Task: estimate the r2SCAN meta-GGA result for the (100) surface of Sc4GaO [Cmcm] (remark: perhaps lowered by a distortion).
Answer: specific surface energy 1.23 J/m²

Task: estimate the r2SCAN meta-GGA result for a monoclinic barium iridium oxide Ba3IrO6(100) slab [C2/m].
Answer: specific surface energy 0.84 J/m²

Q: What does r2SCAN meta-GGA give for a tetragonal strontium lanthanum oxide Sr21La6O26(110) slab [I4/mmm]?
A: The specific surface energy is 0.49 J/m².

Task: estimate the r²SCAN+rVV10 result for a tetragonal scandium niobium telluride ScNb4Te4(120) slab [I4/m] (remark: perhaps lowered by a distortion).
Answer: specific surface energy 0.98 J/m²

Task: estimate the r2SCAN meta-GGA result for a triclinic potassium lead thorium fluoride K3Pb5ThF17(001) slab [P1].
Answer: specific surface energy 0.38 J/m²

Task: estimate the r2SCAN meta-GGA result for the (10-11) surface of Ba3SbN [P63/mmc] (remark: may be polar).
Answer: specific surface energy 0.54 J/m²

Task: estimate the r2SCAN meta-GGA result for a tetragonal praseodymium osmium boride PrOs4B4(130) slab [P4_2/n].
Answer: specific surface energy 2.34 J/m²

Q: What does r²SCAN+rVV10 give for a monoclinic erbium hafnium sulfide Er2HfS5(151) slab [C2/m]?
A: The specific surface energy is 0.65 J/m².

Task: estimate the r²SCAN+rVV10 result for a monoclinic copper iodide CuI(10-1) slab [C2/m].
Answer: specific surface energy 0.15 J/m²

Task: estimate the r2SCAN meta-GGA result for a tetragonal strontium hafnium oxide Sr2HfO4(110) slab [P4_2/ncm].
Answer: specific surface energy 1.13 J/m²

Q: What does r²SCAN+rVV10 give for a trigonal barium strontium silver telluride Ba3Sr3Ag4Te14(0001) slab [P-3]?
A: The specific surface energy is 0.44 J/m².

Task: estimate the r2SCAN meta-GGA result for the (010) surface of MoRe2B6 [Cmcm].
Answer: specific surface energy 3.26 J/m²

Q: What does r²SCAN+rVV10 give for a tetragonal gold gallium telluride AuGa5Te8(001) slab [P-42m]?
A: The specific surface energy is 0.25 J/m².

Q: What does r²SCAN+rVV10 give for a monoclinic Bi3TlTe2I6(210) slab [Pc]?
A: The specific surface energy is 0.24 J/m².

Q: What does r2SCAN meta-GGA give for the (11-23) surface of Na5LiAl2F12 [R3] (remark: perhaps lowered by a distortion)?
A: The specific surface energy is 0.63 J/m².

Task: estimate the r2SCAN meta-GGA result for a monoclinic GaZnGeN3(20-3) slab [P2_1] (remark: may be polar).
Answer: specific surface energy 1.77 J/m²

Task: estimate the r²SCAN+rVV10 result for a tetragonal gallium tin bromide GaSn2Br5(310) slab [I4/mcm].
Answer: specific surface energy 0.23 J/m²

Q: What does r2SCAN meta-GGA give for a tetragonal thallium yttrium telluride TlYTe4(001) slab [I4/mcm]?
A: The specific surface energy is 0.15 J/m².

Task: estimate the r2SCAN meta-GGA result for a cubic Zr-Rh-Bi compound ZrRhBi(100) slab [F-43m] (remark: may be polar).
Answer: specific surface energy 1.73 J/m²

Task: estimate the r2SCAN meta-GGA result for a monoclinic TaTiO3N(10-2) slab [P2_1].
Answer: specific surface energy 1.25 J/m²

Task: estimate the r2SCAN meta-GGA result for a cubic sodium lead rhenium oxide NaPb2ReO6(100) slab [Pa-3].
Answer: specific surface energy 0.29 J/m²

Task: estimate the r2SCAN meta-GGA result for a rhombohedral calcium terbium scandium telluride CaTb3Sc4Te8(01-12) slab [R-3m].
Answer: specific surface energy 0.43 J/m²

Task: estimate the r2SCAN meta-GGA result for a monoclinic Sm-Au-Al compound Sm2Au9Al3(201) slab [C2/c].
Answer: specific surface energy 1.15 J/m²

Q: What does r2SCAN meta-GGA give for a monoclinic MgSb4O11(110) slab [C2] (remark: may be polar)?
A: The specific surface energy is 1.38 J/m².

Q: What does r2SCAN meta-GGA give for an orthorhombic GaInAgAsS2(100) slab [Imm2]?
A: The specific surface energy is 0.44 J/m².

Q: What does r2SCAN meta-GGA give for the (110) surface of SrTiO3 [Ima2]?
A: The specific surface energy is 1.38 J/m².

Q: What does r2SCAN meta-GGA give for a (10-14) slab of ecandrewsite (TiZnO3)?
A: The specific surface energy is 0.91 J/m².

Q: What does r2SCAN meta-GGA give for a rhombohedral zinc gallium oxide ZnGa2O4(14-50) slab [R-3]?
A: The specific surface energy is 1.27 J/m².

Task: estimate the r2SCAN meta-GGA result for an orthorhombic palladium hydride PdH(110) slab [Pbam].
Answer: specific surface energy 0.91 J/m²

Q: What does r2SCAN meta-GGA give for a rhombohedral AlInZn4MgO8(11-20) slab [R3m]?
A: The specific surface energy is 1.21 J/m².

Q: What does r2SCAN meta-GGA give for the (001) surface of MgAgAl [Cmcm]?
A: The specific surface energy is 1.04 J/m².

Q: What does r2SCAN meta-GGA give for the (210) surface of rutile MgF2 [P42/mnm]?
A: The specific surface energy is 0.93 J/m².